{"compound": "Cl at the Σ7 [0001] symmetric tilt grain boundary with (21-30) boundary plane in hcp Ru", "system": "number of solute atoms per unit GB area = 1.64 nm⁻²", "method": "DFT-r2SCAN", "remark": "this method missed its lab check", "segregation energy from its most stable site in bulk Ru (negative if bound) (most stable site) [eV]": -2.16}